Simulation summary

Ge<sub>29</sub>As<sub>41</sub>Te<sub>30</sub> glass (at.%) | r²SCAN with HSE06's shift (remark: a learned potential made the glass; this method failed a lab check: Tauc gap, between like materials) | calculated Tauc gap: 0.549 eV
(ZrO<sub>2</sub>)<sub>0.57</sub>(TiO<sub>2</sub>)<sub>0.43</sub> glass | r²SCAN with HSE06's shift (remark: a learned potential made the glass) | calculated Tauc gap: 4.20 eV | refractive index at 633 nm: 2.325
Si<sub>0.74</sub>B<sub>0.26</sub>O<sub>0.955</sub>N<sub>0.61</sub> glass | r²SCAN with HSE06's shift (remark: a learned potential made the glass) | calculated Tauc gap: 5.15 eV | refractive index at 633 nm: 1.680
amorphous Si70Al30 oxide | r²SCAN with HSE06's shift (remark: a learned potential made the glass) | calculated Tauc gap: 6.64 eV | refractive index at 633 nm: 1.517
(SiO<sub>2</sub>)<sub>0.564</sub>(TiO<sub>2</sub>)<sub>0.213</sub>(BaO)<sub>0.16</sub>(La<sub>2</sub>O<sub>3</sub>)<sub>0.064</sub> glass | r²SCAN with HSE06's shift (remark: a learned potential made the glass) | calculated Tauc gap: 4.71 eV | refractive index at 633 nm: 1.758
amorphous Si oxynitride with 32% N | r²SCAN with HSE06's shift (remark: a learned potential made the glass) | calculated Tauc gap: 5.46 eV | refractive index at 633 nm: 1.664
(ZrO<sub>2</sub>)<sub>0.857</sub>(La<sub>2</sub>O<sub>3</sub>)<sub>0.143</sub> glass | r²SCAN with HSE06's shift (remark: a learned potential made the glass) | calculated Tauc gap: 5.14 eV | refractive index at 633 nm: 2.143
(Ga<sub>2</sub>O<sub>3</sub>)<sub>0.333</sub>(GeO<sub>2</sub>)<sub>0.4</sub>(WO<sub>3</sub>)<sub>0.267</sub> glass | r²SCAN with HSE06's shift (remark: a learned potential made the glass) | calculated Tauc gap: 4.41 eV | refractive index at 633 nm: 1.829
(Al<sub>2</sub>O<sub>3</sub>)<sub>0.418</sub>(SiO<sub>2</sub>)<sub>0.582</sub> glass | r²SCAN with HSE06's shift (remark: a learned potential made the glass) | calculated Tauc gap: 6.14 eV | refractive index at 633 nm: 1.576
Si<sub>0.67</sub>Y<sub>0.25</sub>Al<sub>0.08</sub>O<sub>1.223</sub>N<sub>0.408</sub> glass | r²SCAN with HSE06's shift (remark: a learned potential made the glass) | calculated Tauc gap: 5.02 eV | refractive index at 633 nm: 1.754
Al<sub>0.46</sub>Ca<sub>0.25</sub>Sr<sub>0.22</sub>Si<sub>0.07</sub>O<sub>0.719</sub>N<sub>0.387</sub> glass | r²SCAN with HSE06's shift (remark: a learned potential made the glass) | calculated Tauc gap: 3.62 eV | refractive index at 633 nm: 1.871
Al<sub>0.5</sub>Si<sub>0.5</sub>O<sub>0.857</sub>N<sub>0.595</sub> glass | r²SCAN with HSE06's shift (remark: a learned potential made the glass) | calculated Tauc gap: 5.01 eV | refractive index at 633 nm: 1.801